DFT results

| Formula | Space group | Method | Hole conductivity effective mass (directional harmonic mean) [m_e] |
|---|---|---|---|
| Al3P2As | Imm2 | r²SCAN | 0.363 |